Computed values

gas-phase reaction Hf(CH3O)3Cp + SiF(OH)(OSiH3)2 → Hf(OSiF(OSiH3)2)(CH3O)2Cp + CH3OH, second reactant: a molecular model of a silanol beside a fluoride; surface modeled: silica by ωB97M-V//ωB97X-D3(BJ) (remark: not checked against measurements) -> ΔrG(100 °C, 1 bar) -19.3 kJ/mol, ΔrG(200 °C, 1 bar) -14.2 kJ/mol, ΔrG(300 °C, 1 bar) -9.0 kJ/mol, ΔrG(400 °C, 1 bar) -3.9 kJ/mol